DFT results

Crystal & Space group & Functional & Theoretical density [g/cm3] & Signed distance to the hull of all other phases (positive above) [meV per atom] \\
\hline
tetragonal SmAgF4 & I41/amd, tetragonal & r2SCAN meta-GGA & 6.23 & 51 \\